compound	case	method	remark	result
substitutional C on an O site near the amorphous HfO2/amorphous In3GaZn2O8 interface	2.5 Å into the a-In3GaZn2O8 from interface 1	HISS	one site in one model; a metastable level in HSE06; the glass itself may hold the carrier; includes a wider rearrangement of the stack; its depth differs with its charge; the same calculation in HSE06 missed its lab check	thermodynamic charge-state transition energy (+3/+2) measured from the valence band top of amorphous In3GaZn2O8 2.39 eV
substitutional N on an O site near the amorphous Al2O3/amorphous In3GaZn2O8 interface	within a-Al2O3, 0.2 Å beyond interface 1, first shell of 3 Al	HSE	one site in one model; a metastable level; this method missed its lab check	thermodynamic charge-state transition energy (+1/0) measured from the valence band top of amorphous In3GaZn2O8 1.67 eV; depth of the (+1/0) defect level below the conduction band edge of amorphous In3GaZn2O8 0.59 eV; thermodynamic charge-state transition energy (+1/0) measured from the valence band top of amorphous Al2O3 1.51 eV; depth of the (+1/0) defect level below the conduction band edge of amorphous Al2O3 3.93 eV; thermodynamic charge-state transition energy (0/-1) measured from the valence band top of amorphous In3GaZn2O8 1.39 eV; depth of the (0/-1) defect level below the conduction band edge of amorphous In3GaZn2O8 0.87 eV